DFT results

* Li2CuAs (P63/mmc): r2SCAN+rVV10 ρ 4.33 g/cm^3, decomposition energy (negative if stable) -7 meV/atom, atomisation energy per atom 3.18 eV per atom, Fermi-level density of states 0.08 per eV per atom
* LiBiS2 (I41/amd): a fit to the RPA's screening (on r2SCAN's bands) inverse range of the dielectric screening 1.19 Å⁻¹
* cesium lanthanum double tungstate (I-4): r²SCAN E_form -2.67 eV per atom
* NaTlS (P4/nmm): r2SCAN+rVV10 maximum eigenvalue of the hole effective-mass tensor 1.05 m_e, VB1–VB2 splitting at the VBM 0.21 eV, minimum energy separation to the next conduction band for states near the CBM 0.35 eV, smallest energy separation to the next band among states near the valence band maximum 0.00 eV, mean effective mass m* of the heavier charge carrier 1.01 m_e
* ScBe4B (P6/mmm): r²SCAN mean atomic volume 9.7 Å³ per atom
* SrCu2Ga (R-3m): r2SCAN, from the optical spectrum Drude plasma frequency 5.87 eV
* ScIn4N5 (Cmc21): r²SCAN magnetic moment per atom 0.00 μ_B/atom
* sodium hexafluoroyttrate (R3): LDA, an upper bound polar well depth 10.2 meV/atom, barrier height ΔE for switching the polarization from +P to −P 37.0 meV/atom
* NaCu5V2S8 (I-4m2): r²SCAN ρ 3.37 g/cm^3, decomposition energy (negative if stable) 48 meV/atom, atomisation energy per atom 4.10 eV per atom
* SrCaTi2O6 (Pmc21): r²SCAN E_form -3.44 eV per atom
* MgRhSn (F-43m): r²SCAN E_form -0.47 eV per atom
* 6H-RbMgCl3 (P63/mmc): HSE06 computed energy gap 6.32 eV